Calculated properties

InAl3N4 (P3m1) (-1% biaxial strain in the (0001) plane) was studied in PBEsol, where its harmonic average of the effective mass of holes over crystal directions equals 0.768 m_e, its elastic strain energy equals 2.866 meV/atom and its mean in-plane stress (negative in compression) equals -3.852 GPa.

ferroelectric lithium metaniobate (under uniaxial strain of +0.8% in the [11-20] direction) was studied in PBE, where its elastic strain energy equals 0.313 meV/atom and its uniaxial stress (tension positive) equals 1.175 GPa.

Within PBE+D3(BJ), Sb2OSe2 (P4/nmm) is found to have a crystallographic density Dx of 6.379 g/cm^3, a mean nearest-neighbor separation of 2.509 Å, a unit cell dimension a of 3.937 Å, a c of 14.02 Å and a mean radius of the first coordination shell around the antimony site of 2.558 Å.

SiGe7 (Amm2) (+2% uniaxial strain along [010]) was studied in HSE06, where its calculated band gap equals 0.33 eV.

Within PBE+D3(BJ), VTaSe4 (P-6m2, no. 187) (-1% (0001) biaxial strain) is found to have an electronic density of states near the Fermi level (within about 0.2 eV) of 0.583 states/eV per atom, a spin polarization around the Fermi energy of -14.74 %, a maximum local spin moment of 0.905 μB, an elastic strain energy of 2.659 meV/atom and a mean in-plane stress (negative in compression) of -2.001 GPa.

Within SCAN, tungsten(VI) sulfide (P6/mmm, no. 191) (remark: doubtful: it includes the strain energy of another functional's geometry) is found to have a relative total energy (P4/nmm phase taken as zero) of 55.56 meV/atom.

Within PBE+D3(BJ), BiTaSe4 (P-6m2) (+1.5% biaxial strain in the (0001) plane) is found to have an out-of-plane strain ε⊥ for the (0001) orientation of -1.204 %.

Within PBE, an isolated sheet of diyttrium trisulfide (at the lattice parameters of Y2Se3) is found to have a mean nearest-neighbor separation of 2.717 Å, a vertical distance between the top and bottom atoms of 5.797 Å and a mean radius of the first coordination shell around the sulfur site of 2.814 Å.

Within PBEsol, Pb2HfNbO6 (P4/mmm) (P4/mmm order with 67% unlike pairs) is found to have an electronic density of states near the Fermi level (within about 0.4 eV) of 0.399 states/eV per atom and an energy relative to the Fm-3m ordering of 4.065 meV/atom.

Al3SbAs2O12 (C2, no. 5) (at the lattice parameters of Al3As2PO12) was studied in PBE, where its mean nearest-neighbor separation equals 1.735 Å and its mean distance between the antimony site and the 4 closest atoms equals 1.887 Å.

BaBiO2Br (I4mm, no. 107) (under uniaxial strain of -2% in the [110] direction) was studied in PBEsol+D3(BJ), where its elastic strain energy equals 3.075 meV/atom and its uniaxial stress (tension positive) equals -2.325 GPa.

Ni3Ag3Sn2 (R3m, no. 160) was studied in PBE, where its calculated band gap equals 0.00 eV.

MoCo2 (Fd-3m) was studied in SevenNet-0 (machine-learned potential), where its lowest q = 0 optical phonon frequency ν_opt (minus sign if imaginary) equals 40.33 cm-1.

Within SevenNet-0 (machine-learned potential), Pb3HfNb2O9 (Cmmm, no. 65) is found to have an atomic volume of 14.1 Å³/atom.

Within PBE, WTeReSe9 (P3m1, no. 156) is found to have an electronic density of states near the Fermi level (within about 0.4 eV) of 0.475 states/eV per atom.

Within MACE-MPA-0 (machine-learned potential), Rb5AuSb2 (R-3m, no. 166) is found to have an atomic volume of 41.5 Å³/atom.